Computed values

Crystal, Space group, lab value, Functional, Result
Fe7Al3, R-3m, -, r²SCAN+rVV10, density ρ 6.47 g/cc; energy above the convex hull of competing phases 72 meV atom⁻¹; crystal binding energy relative to isolated atoms 4.70 eV per atom; D(EF) 0.97 per eV per atom
ZrNbSb, I4/mmm, -, r2SCAN meta-GGA, density ρ 7.99 g/cc; energy above the convex hull of competing phases -10 meV atom⁻¹; crystal binding energy relative to isolated atoms 5.52 eV per atom; D(EF) 0.58 per eV per atom
Ba3GeO, Pnma, -, r²SCAN+rVV10, density ρ 5.45 g/cc; energy above the convex hull of competing phases -33 meV atom⁻¹; crystal binding energy relative to isolated atoms 4.27 eV per atom
Mg6NiRh5, Immm, -, r2SCAN meta-GGA, density ρ 6.82 g/cc; energy above the convex hull of competing phases 6 meV atom⁻¹; crystal binding energy relative to isolated atoms 3.93 eV per atom; D(EF) 0.44 per eV per atom
cristobalite-type BAsO4, I-4, density 3.64 g/cm³, r2SCAN meta-GGA, density ρ 3.61 g/cc; energy above the convex hull of competing phases -58 meV atom⁻¹
Ti5Be3, P4/mmm, -, r2SCAN meta-GGA, density ρ 3.97 g/cc; energy above the convex hull of competing phases 56 meV atom⁻¹; crystal binding energy relative to isolated atoms 4.44 eV per atom; D(EF) 0.60 per eV per atom
olivine-type LiFeAsO4, -, -, r²SCAN+U, density ρ 4.27 g/cc; energy above the convex hull of competing phases 7 meV atom⁻¹
corundum-type Mg4Ta2O9, -, -, r²SCAN+rVV10, density ρ 6.25 g/cc; energy above the convex hull of competing phases -22 meV atom⁻¹; crystal binding energy relative to isolated atoms 6.45 eV per atom
MgRh2Ge2O8, Imm2, -, r²SCAN+U, density ρ 5.69 g/cc; energy above the convex hull of competing phases 42 meV atom⁻¹
CuAl2-type Cr2B, -, "density 6.53 g/cm³ (CuAl2 type, theoretical (X-ray) density)", r2SCAN meta-GGA, density ρ 6.88 g/cc; energy above the convex hull of competing phases 63 meV atom⁻¹; crystal binding energy relative to isolated atoms 4.59 eV per atom; D(EF) 0.71 per eV per atom
V3O6(AsO4), P-4m2, -, r²SCAN+U, density ρ 3.60 g/cc; energy above the convex hull of competing phases 21 meV atom⁻¹
LiY4Mg3, R-3m, -, r2SCAN meta-GGA, density ρ 3.29 g/cc; energy above the convex hull of competing phases 40 meV atom⁻¹; crystal binding energy relative to isolated atoms 2.94 eV per atom; D(EF) 1.19 per eV per atom
ZrIn, P4/mmm, -, r²SCAN+rVV10, density ρ 7.89 g/cc; energy above the convex hull of competing phases -37 meV atom⁻¹; crystal binding energy relative to isolated atoms 4.77 eV per atom; D(EF) 0.57 per eV per atom
stannite-type Cu2ZnGeTe4, -, "density 6.067 g/cm³ (stannite, 300 K, X-ray)", DFT (PBEsol), density ρ 6.05 g/cc; energy above the convex hull of competing phases 18 meV atom⁻¹; D(EF) 0.08 per eV per atom
Ni2Mn3O8, R-3m, -, r²SCAN+U, density ρ 4.88 g/cc; energy above the convex hull of competing phases 51 meV atom⁻¹
ordered Hf0.5Zr4.5In, P4/mmm, -, r2SCAN meta-GGA, density ρ 7.50 g/cc; energy above the convex hull of competing phases 30 meV atom⁻¹; crystal binding energy relative to isolated atoms 5.37 eV per atom; D(EF) 0.86 per eV per atom